Simulation summary

Within RPBE, Rh-substituting Al at the [001] symmetric tilt Σ5 (310) grain boundary in CsCl-type RhAl (one antisite atom per 0.84 nm²) (remark: not checked against measurements) is found to have an energy of the solute at its most stable segregation site minus that on a substitutional site in bulk RhAl of -1.88 eV. PuNi3-type YIr3 (r2SCAN structure) was studied in LAK + Boltzmann transport with a constant mean free path (remark: the same calculation in r2SCAN missed its lab check), where its ordinary Hall coefficient R_0 at 295 K in a weak field parallel to a (negative for electron-like carriers) equals 1.17 ×10⁻¹⁰ m³/C, its R_H (ordinary, B → 0, B ∥ c, T = 295 K, negative if electron-like) equals 1.97 ×10⁻¹⁰ m³/C and its ordinary Hall coefficient R_0 in the weak-field limit at 295 K, averaged over directions (negative for electron-like carriers) equals 1.43 ×10⁻¹⁰ m³/C. Within r2SCAN + Boltzmann transport with a constant mean free path, La3MgBi5 (P6_3/mcm) (r2SCAN structure) (remark: this method missed its lab check; without dispersion, so weakly bound layers or chains may lie too far apart; the bands' parts of the mean Hall coefficient nearly cancel, so unequal scattering could change even its sign) is found to have a n_H(295 K) from the magnitude of the mean Hall coefficient of 1.91 ×10²² cm⁻³ and a Hall mobility per nm of mean free path at 295 K of 1.06 cm2/V·s. Within r2SCAN+rVV10//rev-vdW-DF2, the SiH3 adlayer on the Si-terminated Mo5Si3(110) surface (1.01 nm² cell) (remark: not checked against measurements) is found to have an average formation energy per adsorbate with respect to SiH4 and H2 gases, 1.0 adsorbates/nm² of -1.38 eV, an average formation energy per adsorbate with respect to SiH4 and H2 gases, 2.0 adsorbates/nm² of -1.34 eV, an average formation energy per adsorbate with respect to SiH4 and H2 gases, 3.0 adsorbates/nm² of -1.28 eV, an average formation energy per adsorbate with respect to SiH4 and H2 gases, 5.0 adsorbates/nm² of -1.01 eV, an average formation energy per adsorbate with respect to SiH4 and H2 gases, 6.0 adsorbates/nm² of -0.95 eV and an average formation energy per adsorbate with respect to SiH4 and H2 gases, 7.0 adsorbates/nm² of -0.81 eV.